Simulation summary

- β-tin, (100) facet, film 8.9 angstroms in thickness: GGA-PBE surface energy 0.4 J/m²; vs observed: Sn (I41/amd): mean surface energy 0.685 J/m² (at the melting point)
- Hf1 N3 Ti1 V1 (space group P3m1), (11-20) facet, film 6.1 angstroms in thickness: GGA-PBE (remark: doubtful) computed band gap 0.0 eV
- lithium tetrachlorogallate (space group C2/m), freestanding sheet, N = 3 layers: PBE+D3(BJ) electron affinity 4.5 eV
- Pt5 Rh3 (space group I4/mmm), neutral Pt vacancy defect (next to 8 Pt and 4 Rh), supercell size: 32 atoms: GGA-PBEsol density of states within about 0.4 eV of the Fermi level 1.527 states/eV per atom
- GeSnSSe (space group R3m), (11-20) surface, 4.0 Å film: LDA computed band gap 1.1 eV
- 2H-aluminum nitride: GGA-PBEsol bulk modulus 201 GPa; vs observed: bulk modulus 205 GPa
- diiridium phosphide, (111) surface slab, thickness ~10 Å, Co replacing the outermost Ir atoms: PW91 magnetic moment 0.3 μB per atom
- Sb4Se3Te3 (space group Cm), sheet, 2 layers: LDA (remark: doubtful) electron affinity 5.0 eV